First-principles data

Cs₂SnBr₄Cl₂ (I4/mmm)
functional: GGA-PBEsol
enthalpy of formation: -1.47 eV/atom

W3Mo2 (I4/mmm)
functional: r²SCAN
average volume per atom: 15.8 Å3/atom